First-principles data

Formula	Symmetry	Case	Functional	Remark	Result
an extra S atom in amorphous Ti37Al27C36	-	in one cell, at the most stable site, with nearby atoms Al 2.29, Ti 2.32, Ti 2.42, Ti 2.48, Ti 2.52, Ti 2.84 Å away	r2SCAN	a most stable site has a host atom moved to another place, and a lower one may have been missed; a learned potential made the glass	AIM charge of S -1.58 e; approx. partial volume V_S 21.0 Å³; maximum atomic displacement in the host (occurring for C) 2.23 Å
zinc-blende ZnS	F-43m	vacancy of Zn next to interstitial H, charge -1	r2SCAN	leaves out electrons in basins with no nucleus	S Bader charge (one atom, 1.9 Å from the defect center) -0.49 e; mean Bader charge per atom for 3 S atoms lying 2.5 Å from the defect center -0.91 e; mean Bader charge per atom for 3 Zn atoms lying 3.4 Å from the defect center 0.94 e; mean Bader charge per atom for 6 Zn atoms lying 3.8 Å from the defect center 0.93 e; mean Bader charge per atom for 3 Zn atoms lying 4.2 Å from the defect center 0.93 e